compound; space group; method; result
barium metatantalate; C2/m, no. 12; DFT-r2SCAN; "first-neighbor distance r(Ta–O) 1.82 Å; first-neighbor distance r(Ba–O) 2.67 Å"
Rb₄Br₃F; P2/c, no. 13; DFT-HSE06; theoretical E_gap 5.37 eV